compound; system; method; remark; activation barrier from the adsorbed reactant [eV]; reverse activation barrier from the separately adsorbed products [eV]
reaction Ru(CH3C(O)CHC(CH2)O)(acac)2* → Ru(acac)2* + CH3C(O)CHC(CH2)O* on Ru(0001) precovered with 15.7 Si per nm²; 1.59 nm² cell, acac: acetylacetonate; r2SCAN+rVV10//rev-vdW-DF2; "the same calculation in rev-vdW-DF2 missed its lab check on clean surfaces' barriers; the search may have missed a lower arrangement of the layer"; 0.38; 2.83